| Crystal | Symmetry | System | Functional | Remark | Result |
|---|---|---|---|---|---|
| CuAl3P2Se2 | P-4m2 | (001) biaxial strain, ε = -1% | DFT-PBEsol | doubtful | mean electronic relative permittivity 8.288; long-wavelength refractive index (mean over directions) 2.879 |
| barium strontium zirconium oxide BaSrZr2O6 | I-42m | - | r²SCAN+D3(BJ)-ATM | - | mean electronic relative permittivity 4.373; long-wavelength refractive index (mean over directions) 2.091; birefringence (extraordinary less ordinary index) 0.021 |
| zinc-blende BeS | F-43m | at 1.5 GPa | DFT-PBEsol | - | mean electronic relative permittivity 5.411; long-wavelength refractive index (mean over directions) 2.326; birefringence (extraordinary less ordinary index) 0.000 |
| strontium zinc oxide | Pnma | - | DFT (r2SCAN) | - | mean electronic relative permittivity 3.879; long-wavelength refractive index (mean over directions) 1.970 |
| beryllium lithium vanadium oxide BeLiVO4 | I-4 | (100) biaxial strain, ε = +1.5% | r²SCAN+D3(BJ)-ATM | - | mean electronic relative permittivity 3.320; long-wavelength refractive index (mean over directions) 1.822 |
| Cs2SeF4Cl2 | I4/m | - | DFT (r2SCAN) | - | mean electronic relative permittivity 2.365; long-wavelength refractive index (mean over directions) 1.538; birefringence (extraordinary less ordinary index) 0.170 |
| LaYLuF3Br6 | Cm | - | r²SCAN+D3(BJ)-ATM | - | mean electronic relative permittivity 3.022; long-wavelength refractive index (mean over directions) 1.738 |
| K2HfCl2I4 | C2/m | under uniaxial strain of +2.4% in the [001] direction | DFT (r2SCAN) | - | mean electronic relative permittivity 3.457; long-wavelength refractive index (mean over directions) 1.859 |
| potassium sodium vanadium oxide KNa2VO4 | I-42m | P = 2.5 GPa | DFT (LDA) | - | mean electronic relative permittivity 2.954; long-wavelength refractive index (mean over directions) 1.719; birefringence (extraordinary less ordinary index) 0.008 |
| scandium(III) sulfide | P21/m | - | r²SCAN+D3(BJ)-ATM | - | mean electronic relative permittivity 6.702; long-wavelength refractive index (mean over directions) 2.589 |
| calcium tin selenide CaSnSe3 | Pnma | - | r²SCAN+D3(BJ) | doubtful | mean electronic relative permittivity 11.39; long-wavelength refractive index (mean over directions) 3.375 |
| lead cadmium selenide PbCd3Se4 | I-42m | - | DFT-PBEsol | - | mean electronic relative permittivity 7.597; long-wavelength refractive index (mean over directions) 2.756 |
| YAuO2 | R-3m | - | DFT (LDA) | - | mean electronic relative permittivity 5.628; long-wavelength refractive index (mean over directions) 2.372; birefringence (extraordinary less ordinary index) -0.119 |
| PbCd2S3 | Imm2 | - | DFT (r2SCAN) | - | mean electronic relative permittivity 5.830; long-wavelength refractive index (mean over directions) 2.415 |
| Mg2InSbN4 | Pmn21 | - | AK13 | - | mean electronic relative permittivity 4.962; long-wavelength refractive index (mean over directions) 2.228 |
| BaAlBSnO6 | R3 | - | DFT (LDA) | - | mean electronic relative permittivity 3.313; long-wavelength refractive index (mean over directions) 1.820; birefringence (extraordinary less ordinary index) -0.099 |